Simulation summary

According to r2SCAN+D3(BJ), Al2Ga6Te3Se3S2 (Pm) (at a pressure of 6 GPa) has a volume of 22.8 Å³/atom.
At the PW91 level, ZrNbN2 (P4/mmm) shows a density of states within about 0.2 eV of the Fermi level of 0.458 states/eV per atom.
At the PBEsol level, hexagonal InGaO3 (P63/mmc) (+1.5% uniaxial strain along [0001], other dimensions held) (remark: without LO-TO splitting) shows a highest zone-center phonon frequency of 623 cm-1.
According to non-SCC DFTB (tight binding), low cristobalite (silica) has an energy relative to the Cc structure of -4.70 meV/atom.
According to PBE, Nb3N2 (R-3m) (fixed Hf3N2 cell) has a computed band gap of 0.00 eV.
At the PBE level, InCrCN (P4/mmm) shows a density of states within about 0.2 eV of the Fermi level of 0.500 states/eV per atom, a mean Fermi velocity of 3.766 10⁵ m/s, a spin polarisation near the Fermi level of 53.53 % and a largest spin moment on one atom of 2.613 μB.
According to r2SCAN, Mg2SnSiO6 (R3) has a lowest optical phonon at the zone centre (negative if imaginary) of 203.3 cm⁻¹.
According to LAK, Mg2SnGeO6 (R3) (remark: doubtful: it includes the strain energy of another functional's geometry) has a formation energy of -2.40 eV/atom.